First-principles data

[LAK on r²SCAN geometries] amorphous indium zinc oxide with an atomic In:Zn ratio of 2:1, O atom (bonded to 3 In and 1 Zn; 3.28 Å from the defect) at interstitial H (charge +1; as a hydroxyl; nearest metals In at 2.6 Å, Zn at 2.6 Å, In at 2.7 Å, In at 3.1 Å and In at 3.2 Å) (remark: such values missed their lab check; a learned potential made the glass; includes a lasting rearrangement of the glass): quadrupole coupling C_Q of ¹⁷O = 3.05 MHz
[LAK on r²SCAN geometries] amorphous In₂O₃, O atom (bonded to 3 In; 3.32 Å from the defect) at an O vacancy holding one H (charge -1; as H on metal; the missing O was bonded to 3 In; nearest metals In at 1.4 Å, In at 1.9 Å, In at 2.3 Å, In at 3.1 Å and In at 3.8 Å) (remark: such values missed their lab check; a learned potential made the glass; metals trap two of the electrons, and in HSE06 such forms are almost never as stable as charge +1): quadrupole coupling C_Q of ¹⁷O = 3.73 MHz
[HSE06 on r²SCAN geometries] amorphous InGaZnO₄, O atom (bonded to 3 In and 1 Ga; 3.40 Å from the defect) at an O vacancy (charge 0; the missing O was bonded to 1 In, 1 Ga and 1 Zn; nearest metals In at 1.8 Å, Zn at 1.9 Å, Ga at 2.3 Å, In at 2.9 Å and In at 3.5 Å) (remark: such values missed their lab check; a learned potential made the glass): quadrupole coupling C_Q of ¹⁷O = 3.35 MHz
[LAK on r²SCAN geometries] amorphous phase of In-Ga-Zn-O with 2:1:1 cation stoichiometry, O atom (bonded to 1 In, 1 Ga and 1 Zn; 2.83 Å from the defect) at an O vacancy (charge 0; the missing O was bonded to 4 In; nearest metals In at 1.9 Å, In at 2.2 Å, In at 2.6 Å, In at 2.7 Å and Zn at 3.2 Å) (remark: such values missed their lab check; a learned potential made the glass): quadrupole coupling C_Q of ¹⁷O = 5.10 MHz
[HSE06 on r²SCAN geometries] amorphous indium gallium oxide with an atomic In:Ga ratio of 2:1, O atom (bonded to 3 In and 1 Ga; 2.94 Å from the defect) at an O vacancy holding one H (charge -1; as H on metal; the missing O was bonded to 3 In and 1 Ga; nearest metals In at 1.7 Å, Ga at 2.2 Å, In at 2.2 Å, Ga at 2.5 Å and Ga at 3.5 Å) (remark: such values missed their lab check; a learned potential made the glass; metals trap two of the electrons, and in HSE06 such forms are almost never as stable as charge +1): quadrupole coupling C_Q of ¹⁷O = 2.93 MHz
[r²SCAN] amorphous gallium zinc oxide with an atomic Ga:Zn ratio of 1:2, O atom (bonded to 1 Ga and 2 Zn; 3.03 Å from the defect) at interstitial H (charge -1; as H on metal; nearest metals Zn at 1.6 Å, Zn at 1.8 Å, Zn at 2.8 Å, Zn at 3.2 Å and Ga at 3.3 Å) (remark: such values missed their lab check; a learned potential made the glass; usually not the lowest form at this charge; includes a lasting rearrangement of the glass): quadrupole coupling C_Q of ¹⁷O = 5.35 MHz, field-gradient asymmetry η = 0.16
[LAK on r²SCAN geometries] amorphous phase of In-Ga-Zn-O with 5:1:3 cation stoichiometry, O atom (bonded to 4 In; 3.31 Å from the defect) at an O vacancy holding one H (charge -1; as H on metal; the missing O was bonded to 1 Ga and 2 Zn; nearest metals In at 1.6 Å, In at 1.8 Å, Zn at 1.9 Å, Zn at 3.5 Å and In at 3.6 Å) (remark: such values missed their lab check; a learned potential made the glass; it may ionize in a larger cell; metals trap two of the electrons, and in HSE06 such forms are almost never as stable as charge +1): quadrupole coupling C_Q of ¹⁷O = 2.59 MHz
[HSE06 on r²SCAN geometries] amorphous In-Ga-Zn oxide (In:Ga:Zn = 1:2:1), O atom (bonded to 1 In, 1 Ga and 2 Zn; 3.76 Å from the defect) at an O vacancy (charge +2; the missing O was bonded to 1 In and 2 Ga; nearest metals In at 1.8 Å, Ga at 2.1 Å, Ga at 2.9 Å, Zn at 3.2 Å and Ga at 3.3 Å) (remark: such values missed their lab check; a learned potential made the glass): quadrupole coupling C_Q of ¹⁷O = -3.47 MHz